- bare α-Al2O3(0001), ordered monolayer of the alcohol C18H38O (R-OH → RO* + H*, R = octadecyl, H* on a surface anion): rev-vdW-DF2 (remark: this kind of calculation missed its lab check) packing density with the lowest energy per molecule (out of 2.56, 3.41 and 5.11) 3.41 molecules/nm²
- HfO2(001) (monoclinic, clean surface), ordered monolayer of the thiol C8H18S (R-SH → RS* + H*, R = octyl, H* on a surface anion): optB88-vdW on rev-vdW-DF2 geometries (remark: this kind of calculation missed its lab check; at one density or more, includes a rearrangement of the surface) packing density with the lowest energy per molecule (out of 2.53 and 3.79) 2.53 molecules/nm²
- clean Mo(110), ordered monolayer of the thiol C12H23F3S (R-SH → RS* + ½ H2, R = 12,12,12-trifluorododecyl): optB88-vdW on rev-vdW-DF2 geometries (remark: this kind of calculation missed its lab check) packing density with the lowest energy per molecule (out of 3.58, 4.09 and 4.77) 4.09 molecules/nm²
- bare Cu(111), ordered monolayer of the thiol C8H18S (R-SH → RS* + ½ H2, R = octyl): BEEF-vdW on rev-vdW-DF2 geometries (remark: this kind of calculation missed its lab check; without the metal adatoms that real thiolates bind) packing density with the lowest energy per molecule (out of 3.64, 4.55 and 5.21) 4.55 molecules/nm²
- clean W(110), ordered monolayer of the phosphonic acid C12H27O3P (R-PO(OH)2 → RPO3* + H2, R = dodecyl): r2SCAN+rVV10 on rev-vdW-DF2 geometries (remark: this kind of calculation missed its lab check) packing density with the lowest energy per molecule (out of 3.54, 4.04 and 4.72) 4.72 molecules/nm²
- bare anatase TiO2(101), ordered monolayer of the phosphonic acid C11H25O4P (R-PO(OH)2 → RPO3H* + H*, R = 11-hydroxyundecyl, H* on a surface anion): BEEF-vdW on rev-vdW-DF2 geometries (remark: this kind of calculation missed its lab check; at one density or more, protons moved, so the layer isn't quite the equation's product) packing density with the lowest energy per molecule (out of 2.58, 3.45 and 5.17) 3.45 molecules/nm²
- clean Cu2O(111) surface, ordered monolayer of the phosphonic acid C12H24F3O3P (R-PO(OH)2 → RPO3H* + H*, R = 12,12,12-trifluorododecyl, H* on a surface anion): r2SCAN+rVV10 on rev-vdW-DF2 geometries (remark: this kind of calculation missed its lab check; a non-stoichiometric surface may be more stable; at one density or more, includes a rearrangement of the surface; at one density or more, a proton has passed between the heads, so the equation gives their average form) packing density with the lowest energy per molecule (out of 2.15 and 3.23) 2.15 molecules/nm²
- WO3(001) (monoclinic, clean surface), ordered monolayer of the thiol C2H6S (R-SH → RS* + H*, R = ethyl, H* on a surface anion): r2SCAN+rVV10 on rev-vdW-DF2 geometries (remark: this kind of calculation missed its lab check; at one density or more, protons moved, so the layer isn't quite the equation's product) packing density with the lowest energy per molecule (out of 1.84 and 3.69) 3.69 molecules/nm²